Computed values

With DD-PBE0 on HSE06 geometries, we obtain for an oxygen divacancy in monoclinic zirconia in P21/c (charge -1, spin 1/2, on the O site with 4 Zr at a mean 2.21 Å and the O site with 4 Zr at a mean 2.21 Å, about Ci symmetry, nucleus: Zr with 7 O at 2.05 to 2.28 Å, 4.07 Å from the atom with the most spin, mean of 2 alike) a net spin on the atom (in its Voronoi cell) of 0.002 electrons.
Calculations on interstitial Fe in silicon (charge +1, spin 3/2, about C3v symmetry, nucleus: Si with 4 Si at 2.36 to 2.42 Å and 1 Fe at 2.70 Å, 2.7 Å from the atom with the most spin, mean of 3 alike) with HSE06 yield a net spin on the atom (in its Voronoi cell) of 0.012 electrons, a net s spin on the atom (in its PAW sphere) of 0.002 electrons and a net p spin on the atom (in its PAW sphere) of 0.006 electrons.
Calculations on the complex formed by O on the C site and interstitial H in 4H-silicon carbide in P63mc (4H polytype, charge 0, spin 1/2, on the quasi-cubic site of C, about C1 symmetry, nucleus: Si with 4 C at 1.88 to 1.89 Å, 3.05 Å from the atom with the most spin) with DD-PBE0 on HSE06 geometries (remark: this charge is never the stable one) yield a net spin on the atom (in its Voronoi cell) of 0.012 electrons.
With r²SCAN on HSE06 geometries, we obtain for Ni on the Hf site in monoclinic hafnium oxide (charge +2, spin 1, about C1 symmetry, nucleus: Ni with 6 O at 1.84 to 2.01 Å, part of the defect, 1.94 Å from the atom with the most spin) (remark: a lower, rearranged state exists) a net spin on the atom (in its Voronoi cell) of -0.010 electrons.
Calculations on O on the N site in sinoite (disilicon dinitride oxide) (charge 0, spin 1/2, about C1 symmetry, nucleus: Si with 1 O at 1.62 Å and 2 N at 1.75 Å, with the most spin) with PBEsol on HSE06 geometries (remark: this charge is never the stable one) yield a net spin on the atom (in its Voronoi cell) of 0.596 electrons.
Calculations on the complex formed by interstitial O and interstitial O in beta-silicon nitride in P63/m (charge -1, spin 1/2, about C1 symmetry, nucleus: Si with 4 N at 1.72 to 1.75 Å, 2.65 Å from the atom with the most spin) with HSE06 yield a net spin on the atom (in its Voronoi cell) of 0.017 electrons, a net s spin on the atom (in its PAW sphere) of 0.006 electrons, a net p spin on the atom (in its PAW sphere) of 0.011 electrons and a net d spin on the atom (in its PAW sphere) of 0.003 electrons.
Calculations on B on Si's site next to Sn on Si's site in alpha-quartz SiO2 in P3221 (charge 0, spin 1/2, about C1 symmetry, nucleus: Si with 4 O at 1.60 to 1.62 Å, 3.44 Å from the atom with the most spin) with HSE06 yield a net spin on the atom (in its Voronoi cell) of 0.000 electrons.
With r²SCAN on HSE06 geometries, we obtain for C on O's site next to a vacancy of O in HfZrO4 in Pc (polar orthorhombic phase, Hf and Zr in alternate (001) planes, charge +3, spin 1/2, on the O site with 1 Hf and 2 Zr at a mean 2.11 Å and the O site with 2 Hf and 1 Zr at a mean 2.11 Å, about C1 symmetry, nucleus: C with 1 O at 1.40 Å, 2 Hf at 2.19 to 2.42 Å and 1 Zr at 2.27 Å, part of the defect and with the most spin) a net spin on the atom (in its Voronoi cell) of 0.653 electrons.